Computed values

PBE run on Ni2Ge (P63/mmc), +2% biaxial strain in the (0001) plane finished: lattice constant a = 4.108 angstrom, cell parameter along the c axis = 5.027 angstrom, density ρ = 8.587 g/cm³, average nearest-neighbor distance ⟨d_NN⟩ = 2.419 angstrom, distance from nickel to the closest atom in its first coordination shell = 2.372 angstrom, maximum first-shell Ni–neighbour separation r_max = 2.684 angstrom; vs lab value: unstrained Ni2Ge (NiAs type, P63/mmc): a = 3.95, c = 5.04 Å
PBEsol run on GeSiN2O (Cc, #9) finished: lattice constant a = 9.142 angstrom, cell length b = 5.646 angstrom, cell parameter along the c axis = 4.991 angstrom, density ρ = 3.732 g/cm³, average nearest-neighbor distance ⟨d_NN⟩ = 1.698 angstrom, β (conventional cell) = 90.71 degrees
PBE run on CoCuC2 (Amm2, #38) finished: lattice constant a = 2.503 angstrom, cell length b = 3.902 angstrom, cell parameter along the c axis = 7.130 angstrom, density ρ = 6.988 g/cm³, average nearest-neighbor distance ⟨d_NN⟩ = 1.715 angstrom
PBEsol run on MnFeNiO4 (Imma, #74), external pressure of 5 GPa finished: lattice constant a = 5.767 angstrom, cell length b = 5.779 angstrom, cell parameter along the c axis = 8.072 angstrom, density ρ = 5.764 g/cm³, average nearest-neighbor distance ⟨d_NN⟩ = 1.895 angstrom, distance from iron to the closest atom in its first coordination shell = 1.864 angstrom